optB88-vdW//r2SCAN+rVV10 predicts that the reaction O-H* + MoCl5 → O-MoCl4* + HCl at a full inhibitor layer of bis(dimethylamino)dimethylsilane (bound by SiMe2(NMe2)2 + 2 H* → SiC4H13N* + C2H7N; 2.0 per nm²), less one molecule per cell, on amorphous WO3 with 4.1 OH/nm² (model of the native oxide on W) (cell footprint 1.46 nm²) (remark: not checked against measurements; a structure isn't fully relaxed; from a constrained structure, not a true saddle; one patch of a glass that a learned potential made) has a ΔETS (vs. separated reactants) of -1.47 eV, an activation barrier from the adsorbed state of 0.42 eV and a shift of the transition-state energy by the inhibitor, inhibited less uninhibited surface, each at its best site of -1.09 eV.
HSE06 ΔSCF on r2SCAN+rVV10 geometries gives a Si atom (in I3Si; bonded to 3 I, and to O of the surface) of reacted SiI4 (split into I3Si (on O) and I (with no bond to the surface)) on amorphous Al2O3 surface with OH at an areal density of 7.2 nm⁻² (coverage = 0.90/nm2) (remark: its lab check passed, but had no case like this; one small patch, and a learned potential made the glass; the surface is metastable, as it has a lower form; other products may be lower) a Si 2p3/2 BE (vs. E_vac of the adsorbate-free surface, one-point calibration to experiment) of 107.94 eV.
PBEsol ΔSCF on r2SCAN+rVV10 geometries gives a Si atom (bonded to 4 N) of gaseous tetrakis(dimethylamino)silane (Si(NMe2)4) (isolated molecule) a Si 2p3/2 core ionization energy (vacuum-level reference, calibrated using one measured peak) of 106.01 eV and a Si 2p3/2 CLS relative to Si coordinated to 4 H in an isolated SiH4 molecule of -1.09 eV.
GGA-PBEsol predicts that the band of the rock of CH3 bonded to N (the 2nd highest in wavenumber of 3 such; one mode per cell) at the reacting site after the step SiMe3(NMe2) → SiMe3* + NMe2* on pristine Si(100) in the p(2×2) asymmetric-dimer structure (cell covering 1.2 square nanometres) (remark: not checked against measurements; the product may have lower forms; rough, from few k-points) has a sum of the two in-plane components of the infrared intensity per cell of 1.3 km/mol.
rev-vdW-DF2 gives HMe-amd adsorbed on Al/Rh-terminated RhAl(110) (HMe-amd: N,N'-dimethylacetamidine) (remark: this method missed its lab check) an E_ads (negative if bound) of -1.38 eV and a formation energy E_f with respect to gaseous CH4, NH3 and H2 of 3.16 eV.
ωB97M-V/C-PCM//B3LYP-D4 predicts that the aqueous reaction H3PO4 + Si(OH)3(OAl(OH)2(H2O)) → Si(OH)3(OP(O)(OH)2) + Al(OH)3(H2O) (undissociated molecules at 1 mol/L in pure water, no explicit solvent) (remark: checked against only a few measurements) has a ΔrG(25 °C) of 28.5 kJ/mol.
r²SCAN gives the Σ51 (551)[1-10] symmetric tilt grain boundary in CsCl-type NiAl (remark: not checked against measurements; may depend on the cell's size) an interfacial energy of the grain boundary of 1.302 J/m2 and an excess volume per area, ΔV/A of 0.30 Å.
PBE0-D3(BJ)//ωB97X-D3(BJ) gives the gas-phase electron-impact dissociative ionization e + SiFCl2I → SiFClI⁺ + Cl + 2e (remark: not checked against measurements) a 0 K thermochemical threshold energy of 12.46 eV.
HSE06-D3(BJ)//r2SCAN+rVV10 gives the etch reaction TiO2(s) + 4 Hhfac(g) → Ti(hfac)4(g) + 2 H2O(g) of bulk TiO2 (I41/amd) (remark: only r2SCAN+rVV10 has a lab check's verdict) a total reaction energy per atom removed of 0.63 eV.
DFT-LDA predicts that an anatase TiO2 supercell of 24 formula units with 2 Ti replaced by Al and 1 O vacancy (lowest-energy config. found, stress = 0, SG P2/m, ideal anatase axes, a ≤ b) (remark: not checked against measurements) has an a-axis length of 3.710 Å, a lattice parameter b of 3.768 Å, a unit-cell dimension c of 9.515 Å, a formula-unit volume of 33.25 Å3 and a maximum deviation of the cell angles from 90° of 0.3 deg.
DFT-LDA gives HfO2:(Y,Ta) in the polar Pca2₁ phase, on 3.12% and 3.12% of cation sites respectively (fully relaxed, single Hf30YTaO64 SQS) (remark: not checked against measurements) a BH of 236 GPa and a modulus of rigidity (Hill average) of 119 GPa.
DD-RSH-CAM predicts that the point defect W_{i} in CuAu-ordered GaAlAs2 (P-4m2) (ordered phase of the alloy) (remark: a lower state may be missing; this method missed its lab check) has a lowest thermodynamically stable charge state of 0.00 e.
ωB97M-V//ωB97X-D3(BJ) predicts that the gas-phase ion-pair formation e⁻ + SiMe2(OMe) → SiMe2⁺ + OCH3⁻ + e⁻ (remark: not checked against measurements) has a 0 K thermochemical threshold energy of 9.87 eV.
r2SCAN+rVV10//rev-vdW-DF2 gives AlBr adsorbate on Al3Ti(110), Al-terminated (remark: the same calculation in rev-vdW-DF2 missed its lab check on binding energies) a ΔG of adsorption at 200 °C and a pressure of 10 Pa, harmonic adsorbate model of -1.36 eV, a ΔG of adsorption at 300 °C and a pressure of 10 Pa, harmonic adsorbate model of -1.12 eV and a ΔG of adsorption at 400 °C and a pressure of 10 Pa, harmonic adsorbate model of -0.88 eV.
optB86b-vdW gives AP-stacked bilayer SnSe2 along the sliding path from AbC AcB to AbC BaC (vertical pressure Pz = 4 GPa, site labels in bottom-up order, uppercase anions) (remark: not checked against measurements) an a (constrained to the monolayer lattice constant aML) of 3.831 Å, a change in the electrostatic potential step (top vacuum minus bottom vacuum) of -109.6 mV, a switchable P_2D (half the absolute change in vertical dipole per area) of 0.485 pC/m, a 2D stiffness coefficient C11 of a single layer of 62.9 N/m and a 2D stiffness coefficient C12 of a single layer of 15.0 N/m.
transition-state theory on r2SCAN+rVV10 gives the reaction N-H* + Ru(cymene)(chd) → N-Ru(cymene)(chd·H)* (Ru(cymene)(chd) = (1,3-cyclohexadiene)(p-cymene)ruthenium) on AlN(0001), with NH2 on three in four of the top Al atoms and NH3 on the rest (1.00 nm² cell, gas at 10 Pa) (remark: this method missed its lab check on sticking probabilities; a higher saddle may lie on the way; a lower path may exist; crowded by its periodic images; includes a surface proton's move; the polar slab has an unscreened field; the product can fall back, so it assumes a further step that takes 1 s) a common logarithm of the net per-site reaction rate in s⁻¹ at 150 °C, competition from other reactions ignored of -21.6, a common logarithm of the net per-site reaction rate in s⁻¹ at 250 °C, competition from other reactions ignored of -20.4, a common logarithm of the net per-site reaction rate in s⁻¹ at 350 °C, competition from other reactions ignored of -19.6 and a common logarithm of the net per-site reaction rate in s⁻¹ at 450 °C, competition from other reactions ignored of -19.0.
r2SCAN with HSE06 band edges predicts that the point defect C_{F} in rhombohedral yttrium oxide fluoride (R-3m) (remark: such peaks were too low in GaN) has a photoluminescence peak energy for radiative recombination of a conduction-band electron with the defect in charge state +3 of 1.55 eV.
RPBE//r2SCAN+rVV10 predicts that the reaction BH3(g) → BH2* + H* (dissociative adsorption) at the two atoms of one dimer (bare Si and bare Si) on clean Si(001)-(2×1) with one top-layer C neighbour that is not bonded to the reaction site, at the nearest like site (cell cross-section 2.36 nm² parallel to the surface) (remark: not checked against measurements) has a reactant adsorption energy (negative if bound) of -1.67 eV and a ΔE_rxn from the separated reactants to the product of -1.66 eV.
HSE06 ΔSCF on r2SCAN+rVV10 geometries predicts that an O atom (bonded to H and O; donating an H bond to O) of intact adsorbed H2O2 on HfO2(-111) (monoclinic, hydroxylated, 2.3 terminal OH nm⁻² + 2.3 bridging OH nm⁻²) (coverage = 0.76/nm2) (remark: its lab check passed, but had no case like this; less sure, as electrons probably drifted into a level that the hole pulls down) has an O 1s BE (vs. E_vac of the adsorbate-free surface, one-point calibration to experiment) of 538.66 eV and an O 1s relative binding energy (substrate line set to zero) of 3.47 eV.
HSE predicts that an O vacancy in the near-interface region of amorphous Al2O3 on (001)-oriented bixbyite In2O3 (7.2 Å into the bixbyite In2O3 from interface 2, total charge 0, reaction: the O vacancy + H2 → 2 H on its cations) (remark: one path at one site in one model; an end point may not be fully relaxed; not checked against measurements) has a reverse barrier of 1.39 eV.
r²SCAN gives rock salt GaN with Zn on 12.5% of the cation sites and compensating vacancies on 4.17% of the N sites (stress-free, one quasi-random Ga42Zn6N46 cell) (remark: the same calculation in r2SCAN+rVV10 missed its lab check) a ΔE vs. wurtzite (B4) of 801.2 meV per formula unit.
ωB97X-D3(BJ) predicts that gaseous InH2⁺ (singlet, cation of: indium dihydride) has a r(In-H) (center to ligand) of 1.657 Å and an angle H-In-H of 180 deg.
r²SCAN gives silicon(IV) oxide (P3_121) (α-quartz phase, sheared on the (10-11) plane in the [-12-10] direction, remaining stresses relaxed to zero) (remark: the indices depend on the axes' setting, which may be turned 180° about c from the usual one) a minimum optical phonon frequency at Γ (33.2% shear strain, imaginary shown as negative) of 3.60 THz.
transition-state theory on r2SCAN+rVV10 gives MoOCl4 adsorbed on hydroxylated monoclinic ZrO2(-111) facet bearing 4.5 bridging OH groups per square nanometer (cell footprint 1.33 nm²) (remark: not checked against measurements; includes a rearrangement of the surface) an Arrhenius desorption activation energy of the intact molecule at 250 °C of 2.34 eV, a log10(A_des / s⁻¹) for molecular desorption at 250 °C of 18.3, a 150 °C rate constant for desorption as the intact molecule, as log10(k/s⁻¹) of -9.5, a 250 °C rate constant for desorption as the intact molecule, as log10(k/s⁻¹) of -4.2, a 350 °C rate constant for desorption as the intact molecule, as log10(k/s⁻¹) of -0.6 and a 450 °C rate constant for desorption as the intact molecule, as log10(k/s⁻¹) of 2.0.